DFT results

[r2SCAN+rVV10] MgO in Fm-3m, Nb substituting for Mg, 3.7% Nb: total magnetization of the cell = 3 μB, largest single-site spin moment (m_max) = 2.093 μB
[HSE06 hybrid DFT] Ti4RhCo in P4/mmm, neutral Rh-on-Co antisite, 24-atom cell (remark: doubtful): total magnetization of the cell = 1.783 μB, largest single-site spin moment (m_max) = 1.583 μB
[r2SCAN meta-GGA] CoPt5 in Amm2, no. 38, neutral O interstitial, simulation box of 36 atoms (remark: doubtful): total magnetization of the cell = 19.96 μB
[r2SCAN meta-GGA] Ba2ScAsO6 in Fm-3m, Sn substituting for As, 1 in 4 (remark: doubtful): total magnetization of the cell = 0.327 μB, largest single-site spin moment (m_max) = 0.030 μB
[r2SCAN meta-GGA] Ag6SiSO8 in I41/amd, no. 141, Mn at the Ag position (4-fold site), 1 in every 12 substituted (remark: doubtful: the moment doesn't fit the electron count, so bands are partly filled on this k-mesh): total magnetization of the cell = 4.982 μB, largest single-site spin moment (m_max) = 4.349 μB
[HSE06 hybrid DFT] c-Zr3N4 in I-43d, Ni substituting for Zr, 1 in 12 (remark: doubtful): total magnetization of the cell = 1.25 μB, largest single-site spin moment (m_max) = 1.401 μB
[PBEsol+D3(BJ)] RbNaO in P4/nmm, no. 129, neutral Na vacancy, simulation box of 24 atoms: total magnetization of the cell = 1 μB, largest single-site spin moment (m_max) = 0.185 μB
[r2SCAN meta-GGA] GaS in R-3m, no. 166, Co at the S position, 1 in every 14 substituted: total magnetization of the cell = 1 μB, largest single-site spin moment (m_max) = 1.570 μB
[r2SCAN meta-GGA] pyrite-type MgO2, Ga at the Mg position, 1 in every 16 substituted: total magnetization of the cell = 1 μB, largest single-site spin moment (m_max) = 0.066 μB
[r2SCAN meta-GGA] SiO2 in Cc, no. 9, Br at the O position (site 2 of 4), 1 in every 24 substituted: total magnetization of the cell = 1 μB, largest single-site spin moment (m_max) = 0.137 μB
[GGA-PBEsol] SrTeO4 in I41/a, no. 88, neutral Sr vacancy, simulation box of 24 atoms: total magnetization of the cell = 1.996 μB, largest single-site spin moment (m_max) = 0.412 μB
[HSE06 hybrid DFT] TiSn4S5Se5, P substituting for S (site 1 of 5) in a sheet, 1 in 10 (remark: doubtful): total magnetization of the cell = 0.000 μB, largest single-site spin moment (m_max) = 0.163 μB
[vdW-DF2] wadsleyite (Mg2SiO4), Nb at the Si position, 1 in every 4 substituted: total magnetization of the cell = 1 μB, largest single-site spin moment (m_max) = 0.725 μB
[DFT-LDA] In3Al3P5Sb in Pm, no. 6, Fe at the Al position (site 3 of 3), 1 in every 6 substituted (remark: doubtful: the moment doesn't fit the electron count, so bands are partly filled on this k-mesh): total magnetization of the cell = 4.168 μB, largest single-site spin moment (m_max) = 2.979 μB
[SOGGA11] delafossite AgInO2 in R-3m, no. 166, Hf at the Ag position, 1 in every 7 substituted (remark: doubtful): total magnetization of the cell = 0.420 μB, largest single-site spin moment (m_max) = 0.127 μB
[GGA-PBEsol] ferroelectric LiTaO3, Se at the Li position, 1 in every 8 substituted: total magnetization of the cell = 1 μB, largest single-site spin moment (m_max) = 0.336 μB
[HSE06 hybrid DFT] Co2NiCu3Al6 in Cm, no. 8, Pd at the Cu position (site 2 of 3), 1 in every 9 substituted (remark: doubtful): total magnetization of the cell = 7.546 μB, largest single-site spin moment (m_max) = 1.533 μB
[GGA-PBEsol] LaAlTa2O8 in Cm, no. 8, neutral Ta vacancy (site 2 of 2), simulation box of 48 atoms: total magnetization of the cell = 1 μB, largest single-site spin moment (m_max) = 0.345 μB
[GGA-PBEsol] Rb2NaAlH6 in Fm-3m, no. 225, Sn at the Al position, 1 in every 4 substituted (remark: doubtful): total magnetization of the cell = 0.481 μB, largest single-site spin moment (m_max) = 0.045 μB
[r2SCAN meta-GGA] brownmillerite-type Ca2Al2O5, In at the Ca position, 1 in every 8 substituted: total magnetization of the cell = 1 μB, largest single-site spin moment (m_max) = 0.259 μB
[mBEEF] MnPbTeO6 in P312, no. 149, F at the O position, dopant: F, 16.7% (remark: not the ground state): total magnetization of the cell = 4 μB, largest single-site spin moment (m_max) = 3.710 μB
[r2SCAN meta-GGA] CuGaBr4 in I-4, no. 82, neutral Br vacancy, simulation box of 30 atoms: total magnetization of the cell = 1 μB, largest single-site spin moment (m_max) = 0.273 μB
[r2SCAN meta-GGA] GdS2 in P21/c, no. 14, Bi at the S position (next to 5 Gd), 1 in every 16 substituted (remark: doubtful: the run may have ended in a false, metastable or unconverged electronic or spin state): total magnetization of the cell = 57 μB
[GGA-PBEsol] CaAl2O4 in P21/m, Cr substituting for Al (site 2 of 2), 1 in 8: total magnetization of the cell = 3 μB, largest single-site spin moment (m_max) = 2.410 μB